C2 N1 Ta3 (space group Immm, No. 71) by r2SCAN → density ρ 14.63 g/cc, energy above the lowest-energy combination of other phases 85 meV per atom, cohesive energy Ec 8.14 eV atom⁻¹, density of states at the Fermi level 0.28 per eV per atom
K4Ba4Bi4HfSn3O24 (space group Fmmm) by r2SCAN → enthalpy of formation -2.0 eV atom⁻¹
B4 Mg1 Re1 (space group Pbam, No. 55) by r2SCAN → net magnetic moment μ 0.0 μ_B/atom
LaTmO2Te (space group I4mm) by HSE06 (remark: 4f levels left out) → theoretical direct gap Eg^dir 2.99 eV, theoretical energy gap including spin-orbit interaction 2.07 eV
Al15 La1 N24 Y8 (space group P1, No. 1), no spin by r²SCANh → density ρ 4.32 g/cc
CaCd2P2 (space group P-3m1) by r²SCAN+rVV10 → enthalpy of formation -0.7 eV atom⁻¹
yttrium dialuminide (space group P6_3/mmc, No. 194), elements: metals by r2SCAN → E_form of the lowest-energy stoichiometric antisite pair 2.99 eV
Al1 Nb1 (space group Cmmm, No. 65) by r2SCAN → square root of the Fermi-surface average of v_F² 6.74 10⁵ m/s, a-axis plasma energy ħω_p 4.73 eV, ωp,b 5.43 eV, plasma frequency for light polarized along c 6.20 eV
NaBC (space group P63/mmc), interstitial H by r²SCAN, against HSE06's band edges → donor ionization energy 0.71 eV, acceptor level position above Ev 1.09 eV, deepest defect level measured from the nearest band edge 0.71 eV, formation energy of interstitial H⁺ with the Fermi level at the valence band maximum 1.13 eV
Ru1 S1 Te1 (space group P2_1/c, No. 14) by HSE06 → theoretical energy band gap 1.5 eV
NaCo3O6 (space group Cmcm) by r2SCAN → V/N 11 Å3/atom
Cu1 Mg2 Zn3 (space group P6_3/mmc, No. 194), (11-20) slab by r2SCAN → surface energy σ 1.3 J/m2
Mg1 Na1 Sb1 (space group F-43m, No. 216) by r²SCAN+rVV10 → shear elastic modulus 24 GPa, tensile modulus 58 GPa
N16 O9 W1 Zr15 (space group R3, No. 146), (40-41) slab by PBEsol → surface energy σ 1.3 J/m2
Mn11 N1 P23 W1 (space group P1, No. 1) by r2SCAN (remark: the magnetic order is undecided) → maximum atomic magnetic moment μ_max 2.81 μ_B, magnetization 0.04 T, magnitude of the spin polarisation P at the Fermi energy 16 %, magnetic energy difference ΔE = E_other − EFM (lowest-energy other order) -83.5 meV per magnetic atom
Hf1 Ni1 O3 (space group R3c, No. 161) by HSE06 → net magnetic moment μ 0.0 μ_B/atom
Cl1 F2 In1 (space group P-1, No. 2), (100) slab by HSE06, as a correction to r²SCAN+rVV10 → ionization energy (HSE06) 9.42 eV, HSE06 electron affinity 4.34 eV
AgCd3Pd(PO4)3 (space group C2/c) by r²SCAN+rVV10 → enthalpy of formation -1.8 eV atom⁻¹
Ga1 Ni2 Sn1 (space group Pmn2_1, No. 31) by r²SCAN+rVV10 → theoretical energy band gap 0.0 eV
Pd2 Y3 (space group P4/mbm, No. 127), (310) slab by r2SCAN → surface energy σ 1.1 J/m2
Ac2HfS5 (space group Pnma) by r2SCAN → bulk modulus B0 83 GPa
MgMoO4 (space group Cmcm) by r2SCAN → bulk modulus B0 65 GPa
α-manganous sulfide by HSE06 → theoretical direct gap Eg^dir 3.53 eV, density ρ 4.10 g/cc, energy above the lowest-energy combination of other phases 41 meV per atom [measured: density = 3990 kg/m³ (298 K)]
ordered Cd0.5Zn0.5GeN2 (space group Pc, No. 7), (010) slab, against: water by band alignment (HSE06, as a correction to r²SCAN+rVV10) (remark: about 0.4 eV more on a face of like energy) → HSE06 driving force for water oxidation at pH 7 1.00 eV